At the r2SCAN+D3(BJ) level, a neutral missing barium atom (site 1 of 2) in Ba₂RuAlO₆ (#166) (40 atoms/cell) (remark: not the ground state) shows a net spin magnetic moment per cell of 10 Bohr magnetons and a max. atomic spin moment ms of 1.600 Bohr magnetons. According to MS-PBEl, neutral helium at an interstitial site in Ti₂AgAl₃ (#166) (24 atoms/cell) (remark: doubtful) has a net spin magnetic moment per cell of 4.164 Bohr magnetons and a max. atomic spin moment ms of 0.541 Bohr magnetons. According to optB88-vdW, In₇RuSb₈ (#115) (dopants far apart) has a net spin magnetic moment per cell of 0.007 Bohr magnetons and a max. atomic spin moment ms of 0.001 Bohr magnetons. According to r2SCAN+D3(BJ), a neutral chlorine self-interstitial in Cs₂SnCl₄Br₂ (#139) (36 atoms/cell) has a net spin magnetic moment per cell of 1 Bohr magnetons and a max. atomic spin moment ms of 0.518 Bohr magnetons. At the N12 level, a neutral missing phosphorus atom (site 2 of 2) in MgP₂ (#33) (48 atoms/cell) shows a net spin magnetic moment per cell of 1 Bohr magnetons and a max. atomic spin moment ms of 0.176 Bohr magnetons. According to DFT-r2SCAN, Co substituting for Hg in Cu2HgSnTe4 (I-42m) (1 in 4) (remark: doubtful: the moment doesn't fit the electron count, so bands are partly filled on this k-mesh) has a net spin magnetic moment per cell of 2.75 Bohr magnetons and a max. atomic spin moment ms of 2.282 Bohr magnetons. According to DFT-PBEsol, a cerium atom occupying an yttrium lattice site (site 3 of 4) in Ba₃Y₄O₉ (#146) (1/8 substitution) has a net spin magnetic moment per cell of 1 Bohr magnetons and a max. atomic spin moment ms of 0.597 Bohr magnetons. At the DFT-PBEsol level, As substituting for Cd in CdCN2 (R-3m) (1 in 8) (remark: doubtful) shows a net spin magnetic moment per cell of 0.208 Bohr magnetons and a max. atomic spin moment ms of 0.048 Bohr magnetons. At the r2SCAN+rVV10 level, a vanadium atom occupying a zirconium lattice site in BZO (BaZrO₃) (#140) (1/8 substitution) shows a net spin magnetic moment per cell of 1 Bohr magnetons and a max. atomic spin moment ms of 0.840 Bohr magnetons. According to OFR2, a neutral missing boron atom (site 2 of 3) in ScAl₂B₃N₆ (#8) (36 atoms/cell) has a net spin magnetic moment per cell of 1 Bohr magnetons and a max. atomic spin moment ms of 0.470 Bohr magnetons. According to DFT-r2SCAN, a neutral aluminum self-interstitial in CaAlAsO (#186) (32 atoms/cell) (remark: doubtful: the moment doesn't fit the electron count, so bands are partly filled on this k-mesh) has a net spin magnetic moment per cell of 0.550 Bohr magnetons and a max. atomic spin moment ms of 0.019 Bohr magnetons. According to DFT (LDA), a neutral germanium-on-thallium antisite in Tl₂MnGeCl₆ (#148) (30 atoms/cell) (remark: not the ground state) has a net spin magnetic moment per cell of 16 Bohr magnetons and a max. atomic spin moment ms of 4.713 Bohr magnetons. According to DFT-r2SCAN, a rhodium atom occupying a germanium lattice site in pyrite-type GeN₂ (1/16 substitution) (remark: doubtful: the moment doesn't fit the electron count, so bands are partly filled on this k-mesh) has a net spin magnetic moment per cell of 0.893 Bohr magnetons and a max. atomic spin moment ms of 0.231 Bohr magnetons. At the DFT-r2SCAN level, a titanium atom occupying a scandium lattice site in a sheet of scandium thiophosphate (ScPS₄) (1/6 substitution) shows a net spin magnetic moment per cell of 1 Bohr magnetons and a max. atomic spin moment ms of 0.823 Bohr magnetons. At the DFT-PBEsol level, a rhodium atom occupying a tin lattice site in ilmenite-type cadmium metastannate (1/8 substitution) shows a net spin magnetic moment per cell of 1 Bohr magnetons and a max. atomic spin moment ms of 0.511 Bohr magnetons. According to DFT-PBEsol, a neutral As vacancy (site 1 of 5) in InGa2B2As5 (Cm) (30-atom cell) (remark: doubtful: it relaxed to a cell whose proportions differ from the given one's by over 8%) has a net spin magnetic moment per cell of 0.874 Bohr magnetons and a max. atomic spin moment ms of 0.282 Bohr magnetons. At the r2SCAN+D3(BJ)-ATM level, a cadmium atom occupying a gallium lattice site (site 1 of 2) in ordered Sc₀.₂In₀.₄Ga₀.₄N (#160) (1/6 substitution) (remark: doubtful: the moment doesn't fit the electron count, so bands are partly filled on this k-mesh) shows a net spin magnetic moment per cell of 0.844 Bohr magnetons and a max. atomic spin moment ms of 0.384 Bohr magnetons. At the DFT-r2SCAN level, a neutral missing oxygen atom in Ba₂ZrMoO₆ (#139) (30 atoms/cell) (remark: doubtful) shows a net spin magnetic moment per cell of 7.999 Bohr magnetons. At the r2SCAN+rVV10 level, a bromine atom occupying an oxygen lattice site (site 2 of 2) in Sc₃AlO₆ (#148) (1/24 substitution) shows a net spin magnetic moment per cell of 1 Bohr magnetons and a max. atomic spin moment ms of 0.202 Bohr magnetons. According to DFT-PBEsol, N substituting for O in BaH4O2Br2 (C2/c) (1 in 16) has a net spin magnetic moment per cell of 1 Bohr magnetons. According to TASK, a rubidium atom occupying a radium lattice site in Ra₂ZrSnO₆ (#225) (1/8 substitution) (remark: doubtful) has a net spin magnetic moment per cell of 0.998 Bohr magnetons. At the DFT-r2SCAN level, a neutral missing indium atom in Ba₂LuInSe₅ (#4) (36 atoms/cell) shows a net spin magnetic moment per cell of 1 Bohr magnetons and a max. atomic spin moment ms of 0.376 Bohr magnetons. At the mBEEF level, Zr substituting for Bi in Ba2BiNbO6 (C2/c) (1 in 4) shows a net spin magnetic moment per cell of 1 Bohr magnetons and a max. atomic spin moment ms of 0.580 Bohr magnetons. At the DFT-HSE06 level, a rhodium atom occupying a silver lattice site in chalcopyrite silver gallium telluride (1/8 substitution) (remark: doubtful) shows a net spin magnetic moment per cell of 2 Bohr magnetons and a max. atomic spin moment ms of 1.174 Bohr magnetons. According to r2SCAN+rVV10, a chlorine atom occupying a selenium lattice site (site 2 of 2) in Se₂S (#4) (1/24 substitution) has a net spin magnetic moment per cell of 1 Bohr magnetons and a max. atomic spin moment ms of 0.308 Bohr magnetons. At the DFT (LDA) level, a bismuth atom occupying a zirconium lattice site (site 1 of 2) in Zr₂TiSiO₈ (#35) (1/8 substitution) shows a net spin magnetic moment per cell of 0.995 Bohr magnetons and a max. atomic spin moment ms of 0.188 Bohr magnetons. At the DFT-r2SCAN level, Bi substituting for Se (site 6 of 7) in W3MoSSe7 (Pm) (1 in 14) (remark: doubtful: the moment doesn't fit the electron count, so bands are partly filled on this k-mesh) shows a net spin magnetic moment per cell of 0.880 Bohr magnetons and a max. atomic spin moment ms of 0.137 Bohr magnetons. At the DFT-r2SCAN level, a nitrogen atom occupying an oxygen lattice site (site 1 of 2) in MgMn₂SnO₆ (#146) (1/24 substitution) shows a net spin magnetic moment per cell of 31 Bohr magnetons and a max. atomic spin moment ms of 4.051 Bohr magnetons. At the DFT-PBEsol level, a neutral missing oxygen atom (site 1 of 4) in cobalt(II) pyrophosphate (Co₂P₂O₇) (#14) (44 atoms/cell) (remark: not the ground state) shows a net spin magnetic moment per cell of 24 Bohr magnetons and a max. atomic spin moment ms of 2.589 Bohr magnetons. At the DFT-r2SCAN level, a nitrogen atom occupying an oxygen lattice site (site 4 of 4) in MgMn₄O₈ (#5) (1/16 substitution) shows a net spin magnetic moment per cell of 1.002 Bohr magnetons and a max. atomic spin moment ms of 3.579 Bohr magnetons. According to BEEF-vdW, Fe substituting for Pt in PtAuCuIn (I-4m2) (1 in 8) (remark: doubtful) has a net spin magnetic moment per cell of 2.41 Bohr magnetons. According to WC, Nb substituting for Cd in zinc-blende CdTe (F-43m) (12.5% Nb) has a net spin magnetic moment per cell of 2.926 Bohr magnetons and a max. atomic spin moment ms of 1.631 Bohr magnetons.